formula  space group  system  theory  remark  result
CaAu2GaAl  #129  neutral vacancy on the gold sublattice (4-fold site), 30-atom cell  rMS-RPBEl  -  density of states within about 0.4 eV of the Fermi energy 0.424 states/eV per atom
V2MoRu3  P4/mmm  neutral Mo vacancy, 24-atom cell  r²SCAN+SOC  -  density of states within about 0.4 eV of the Fermi energy 0.986 states/eV per atom
ScTe4(101) surface  #124  9.7 Å film  r²SCAN+SOC  -  calculated lowest direct band-gap energy E_dir 0.726 eV
NaSr3Be3B3O9F4  #160  -  HSE  -  calculated largest energy gap near the Fermi level 6.699 eV; calculated energy separation between the highest filled and lowest empty states 6.699 eV
LaYRu2Zn  #44  neutral yttrium on the zinc site, 30-atom cell  r²SCAN  -  average outward displacement of the defect's nearest neighbors 0.185 Å; greatest distance moved by any host atom 0.213 Å
Ca4BiTe2Br  #139  iodine on the tellurium site, 1 in 10  r²SCAN+D4  doubtful  substitution energy 0.8 eV
MnCu2Ga  #123  neutral copper on the gallium site, 32-atom cell, from the pure elements  r²SCAN  -  E_f 0.6 eV
PtAg5  P4/mmm  (110) surface, 4.0 Å film  EAM (force field)  -  specific surface energy 1.2 J/m^2
Nb4VSn2  #166  -  r²SCAN  -  density of states within about 0.2 eV of the Fermi energy 0.579 states/eV per atom; spin polarization near the Fermi level 35.66 %; highest spin moment of any atom 1.701 μ_B
NbSiC2  #31  -  r²SCAN+rVV10  -  density of states within about 0.4 eV of the Fermi energy 0.413 states/eV per atom
Fe2ZrO5  #63  neutral vacancy on the oxygen sublattice (next to 2 Fe and 2 Zr), 48-atom cell, from the pure elements  r²SCAN  doubtful: the run may have ended in a false, metastable or unconverged electronic or spin state  E_f 5.6 eV
RaMnSbF(100) surface  #129  9.0 Å film  HSE03  not the ground state  magnetic moment 1.0 μB per atom
TiMo3W2PtAl  #6  -  EAM (force field)  -  transverse elastic wave velocity in the polycrystal 2.883 km s⁻¹; Debye temperature (elastic) 377.4 K
YZnPS  #166  2D sheet, 1 layer  HISS  -  calculated lowest direct band-gap energy E_dir 2.384 eV; mh* (harmonic average over directions) 0.229 mₑ
CuAu-type CuInS2  -  antimony on the indium site, 1 in 8  GGA-PBEsol  -  substitution energy 1.8 eV
TlNO2(10-10) surface  #152  6.4 Å film  HSE12s  doubtful: it includes the strain energy of another functional's geometry  specific surface energy 0.1 J/m^2
BaLa3Sr4Zn2  #38  -  GGA-PBEsol  -  heat of formation 0.0 eV/atom
Nb4InC2Se  P-6m2  (11-20) surface, 6.5 Å film  HSEsol  doubtful: it includes the strain energy of another functional's geometry  specific surface energy 2.3 J/m^2
Ti5Ni4Pd2Al  Imm2  -  OFR2  -  magnetic moment 0.2 μB per atom
Ru3RhAl4(110) surface  #123  8.4 Å film  SOGGA  -  vacuum work function 4.8 eV
CaLa2Cu2O6  I4/mmm  (101) surface, 11.1 Å film  GGA-PBEsol  -  specific surface energy 1.0 J/m^2
YRhH6  #166  strontium on the yttrium site, 1 in 8  r²SCAN  -  lattice parameter along the a axis 4.450 Å; c 11.70 Å; mean distance between the dopant and its 12 nearest neighbours 2.551 Å; ΔV/V (per-atom volumes) 1.755 %
Mo3S5Se  #156  bismuth on the molybdenum site (site 2 of 3), 1 in 12  r²SCAN+rVV10  -  net spin magnetic moment per cell 1 μ_B; highest spin moment of any atom 0.236 μ_B
BaMgO2  Pnma  (010) surface, 8.7 Å film  MS0  -  calculated VBM–CBM gap 2.5 eV
MgAl2O4  I41/amd  As substituting for Mg, 1 in 4  r²SCAN  -  net spin magnetic moment per cell 0.999 μ_B; highest spin moment of any atom 0.411 μ_B
ZrIrGa2  #63  neutral boron interstitial, 32-atom cell, from the pure elements  PET-MAD-S 1.6 (machine-learned potential)  doubtful  E_f 1.9 eV
Ti2Nb3CN4  #187  neutral vacancy on the niobium sublattice (site 2 of 2), 40-atom cell  r²SCAN+SOC  -  density of states within about 0.4 eV of the Fermi energy 0.421 states/eV per atom
ZnWO4  #13  germanium on the tungsten site, 1 in 4  GGA-PBEsol  -  net spin magnetic moment per cell 2 μ_B; highest spin moment of any atom 0.446 μ_B
KBa2TlI6  #146  cesium on the barium site (site 1 of 2), 1 in 8  r²SCAN+D4  -  net spin magnetic moment per cell 1 μ_B; highest spin moment of any atom 0.234 μ_B
MgWRh2(110) surface  #123  4.0 Å film  MS-PBEl  -  calculated VBM–CBM gap 0.0 eV
Y2Pd2Au(100) surface  #127  3.7 Å film  N12-SX  doubtful  vacuum work function 3.5 eV
Au2In3(0001) surface  #194  6.6 Å film  mBEEF  -  specific surface energy 0.6 J/m^2